First-principles data

Hf2Zr2CN3 [P4/mmm] was studied in HSE06, where its calculated E_gap equals 0.00 eV.
InAl₃Ga₃P₄Sb₃ [Cm] ((001) biaxial strain, ε = -3%) was studied in LDA, where its calculated lowest direct band-gap energy E_dir equals 0.287 eV.
Within HISS, Al₄AsSe₃ [I4/mmm] (remark: without LO-TO splitting) is found to have a highest optical phonon frequency at Γ of 238 cm⁻¹.
Within PBEsol, PbCd₅Se₆ [R3] is found to have a V/N of 29.6 Å3/atom.
Within GFN1-xTB (tight binding), B₂AsN [P-4m2] ((001) biaxial strain, ε = +0.5%) is found to have a V/N of 9.6 Å3/atom.
Within r2SCAN, SrO₂ (strontium peroxide) [Cmcm] (-1% [100] uniaxial strain) is found to have a longest O bond length in the first coordination shell of 1.497 Å and a ⟨ε_⊥⟩ of 0.369 %.
Within PET-MAD-S 1.6 (machine-learned potential), Cs2CaMgSb2 [P-4m2] is found to have an E_form of -0.89 eV per atom.
MgHgO₂ [R-3m] was studied in mBJ, where its electron effective mass m* equals 0.56 m_e.